First-principles data

At the r²SCAN level, CeNi2Si2 (I4/mmm) shows a density of 6.78 g/cm³, an energy above competing phases of 15 meV/atom, a cohesive energy of 5.33 eV/atom and a states at Fermi level of 0.74 per eV per atom.
At the r²SCAN level, F6Li2RbY (Pmn21) shows a density of 4.09 g/cm³, an energy above competing phases of 72 meV/atom and a cohesive energy of 4.92 eV/atom.
At the rev-vdW-DF2 level, BiIrS3 (R-3) shows a density of 7.50 g/cm³.
At the r²SCAN level, Lu2O5SrZn (Immm) shows a density of 8.31 g/cm³, an energy above competing phases of 101 meV/atom and a cohesive energy of 5.99 eV/atom.
According to PBE, F5LuSr (C2/c) has a density of 6.15 g/cm³, an energy above competing phases of 5 meV/atom and a cohesive energy of 5.64 eV/atom.
At the r²SCAN level, BaY2MnS5 (I4/mcm) shows a density of 4.33 g/cm³, an energy above competing phases of 78 meV/atom and a cohesive energy of 5.25 eV/atom.
At the r2SCAN+rVV10 level, SbSe3SnTl (P3m1) shows a density of 6.77 g/cm³, an energy above competing phases of 18 meV/atom, a cohesive energy of 3.19 eV/atom and a states at Fermi level of 0.00 per eV per atom.
In the lab, CoNb2O6 (Pbcn) shows a density of 5.56 g/cm³. According to r2SCAN+U, CoNb2O6 (P42/mnm) has a density of 5.48 g/cm³ and an energy above competing phases of 24 meV/atom.
At the r2SCAN+rVV10 level, Pb2Mn3Ge2O12 (R-3) shows a density of 5.85 g/cm³, an energy above competing phases of 58 meV/atom and a cohesive energy of 4.92 eV/atom.
According to r2SCAN+rVV10, SrLuCuSe3 (Cmcm) has a density of 6.68 g/cm³, an energy above competing phases of -36 meV/atom and a cohesive energy of 4.89 eV/atom.
According to r²SCAN, As2MnRb2 (Ibam) has a density of 3.77 g/cm³, an energy above competing phases of 102 meV/atom, a cohesive energy of 2.61 eV/atom and a states at Fermi level of 0.43 per eV per atom.
According to r2SCAN+rVV10, FeMnRbS3 (C2/c) has a density of 3.38 g/cm³, an energy above competing phases of 32 meV/atom and a cohesive energy of 4.11 eV/atom.